DFT results

With rev-vdW-DF2, we obtain for the loss of one H atom from adsorbed SiHF3 to the Rh(111) surface, leaving SiF3* and H* (remark: not checked against measurements) a reaction energy with each species adsorbed separately of -1.35 eV.

Calculations on the reaction chain-C6* → CCCCC* + C* on Si-terminated Mo3Si(110) (chain-C6: a chain of bare carbon atoms) with RPBE//rev-vdW-DF2 (remark: not checked against measurements) yield a reaction energy with each species adsorbed separately of 0.49 eV.

Calculations on cyclo[C(C)CHCHCHCHCH](ads) → CHCHCHCHCHCC(ads) on Mo(110) with optB88-vdW//rev-vdW-DF2 (remark: not checked against measurements) yield a reaction energy with each species adsorbed separately of -0.28 eV.

With rev-vdW-DF2//r2SCAN+rVV10, we obtain for the reaction O-H* + GeH4 → O-GeH3* + H2 on dehydrated surface of amorphous SiO2 bearing strained, exposed Si centers and 1.4 free OH groups per square nanometer (1.45 nm² periodic slab model) (remark: not checked against measurements; one patch of a glass that a learned potential made; the slab has a lower form) an adsorbed-product state energy with respect to the isolated reactants of -0.35 eV, an energy of the separated products relative to the separated reactants of -0.31 eV and a ΔE_des (gaseous product) of 0.04 eV.

With optB88-vdW//r2SCAN+rVV10, we obtain for the reaction O-[C3H9Si]* + Hf(NMe2)4 → O-Hf(NMe2)3* + [C3H9Si]NMe2 (Hf(NMe2)4 = tetrakis(dimethylamido)hafnium) at a full inhibitor layer of (dimethylamino)trimethylsilane (bound by SiMe3(NMe2) + H* → SiC3H9* + C2H7N; 3.9 per nm²), less one molecule per cell, on amorphous Ta2O5 surface with an OH density of 4.7 nm⁻² (1.27 nm² periodic slab model) (remark: not checked against measurements; one patch of a glass that a learned potential made; the slab has a lower form) an adsorbed-product state energy with respect to the isolated reactants of -0.18 eV and an energy of the separated products relative to the separated reactants of -0.54 eV.

Calculations on the surface reaction cyclo[C(CH2CH3)(SiH3)CHCHCHCH]* → cyclo[C(CH2CH3)(SiH2)CHCHCHCH]* + H* over the Si-terminated (111) plane of CoSi2 with optB88-vdW//rev-vdW-DF2 (remark: not checked against measurements) yield a reaction energy with each species adsorbed separately of -0.71 eV.

Calculations on H2* dissociation into 2 H* on the Si-terminated IrSi(011) surface (lattice parameters b < a < c) with r2SCAN+rVV10//rev-vdW-DF2 (remark: not checked against measurements) yield a reaction energy with each species adsorbed separately of -0.99 eV.

With rev-vdW-DF2, we obtain for the surface reaction TaI5(ads) + AlH3(ads) → AlH3I(ads) + TaI4(ads) on Al-terminated Al3Ta(110) (remark: this method puts whole depositions too far uphill) a reaction energy with each species adsorbed separately of -1.25 eV.

With rev-vdW-DF2, we obtain for the reaction AlCpI2* → AlCpI* + I* on Al-terminated γ-TiAl(110) (remark: this method puts whole depositions too far uphill) a reaction energy with each species adsorbed separately of -0.29 eV.

Calculations on the etch step *TiF2 + HF(g) → *TiF2-F + H (on 1 O) (HF splitting its H-F bond; once the site has reacted with 2 HF) on tetragonal SrTiO3(001) exposing a bare TiO2 surface plane (in-plane supercell area: 1.21 nm2) with HSE06-D3(BJ)//r2SCAN+rVV10 (remark: not checked against measurements; other bonds change too; the product isn't quite the equation's; the reference surface relaxed to a lower form) yield a ΔE_rxn (separated reactants → product) of -1.84 eV.

Calculations on the reaction [C2H5S]* + HfCp(NMe2)3 → NMe2* + [C2H5S]Hf(C5H5)(NMe2)2 (HfCp(NMe2)3 = (cyclopentadienyl)tris(dimethylamido)hafnium) at a full inhibitor layer of ethanethiol (bound by EtSH + OH* → C2H5S* + H2O; 3.3 per nm²) on amorphous HfO2 surface with an OH density of 6.7 nm⁻² (1.19 nm² periodic slab model) with HSE06-D3(BJ)//r2SCAN+rVV10 (remark: not checked against measurements; one patch of a glass that a learned potential made) yield an adsorbed-product state energy with respect to the isolated reactants of -0.68 eV.

With RPBE//r2SCAN+rVV10, we obtain for the etch step *Mg + *OH + HCl(g) → *Mg-Cl + H2O(g) (HCl turning OH into H2O) on hydroxylated MgO(111), with 13.1 bridging OH per nm² (lateral cell size: 0.91 nm²) (remark: not checked against measurements) an energy of the separated products relative to the separated reactants of -0.25 eV, a reaction energy before product desorption (relative to isolated reactants) of -0.44 eV and an E_des of the gaseous product of 0.19 eV.

Calculations on the Co(0001) surface step *Co(acac)2 + *O → *Co(CH3C(O)CHC(CH2)O)(acac) + *OH (acac: acetylacetonate) with RPBE//rev-vdW-DF2 (remark: this method puts whole depositions too far uphill) yield a reaction energy with each species adsorbed separately of 0.14 eV.

With r2SCAN+rVV10//rev-vdW-DF2, we obtain for the loss of one F atom from adsorbed IrF6 to the Ir(211) surface, leaving IrF5* and F* (remark: this method puts whole depositions too far uphill) a reaction energy with each species adsorbed separately of -1.84 eV.

Calculations on the reaction ZrCl2* + H* → ZrCl* + HCl* on Si-terminated ZrSi2(021) (axes c < a < b) with RPBE//rev-vdW-DF2 (remark: this method puts whole depositions too far uphill) yield a reaction energy with each species adsorbed separately of 1.85 eV.

Calculations on the reaction SiH2Cl2(g) → SiH2Cl* + Cl* (dissociative adsorption; SiH2Cl goes to the Si atom and Cl to the Sb atom) at the two atoms of one dimer (bare Si and bare Sb) on otherwise H-covered Si(001) with a (2×1) reconstruction (2.36 nm² simulation cell) with HSE06-D3(BJ)//r2SCAN+rVV10 with a ωB97M-V cluster correction (remark: not checked against measurements; other bonds change too; the surface rearranged as it relaxed) yield a reaction energy ΔE, separated reactants → product of -0.02 eV.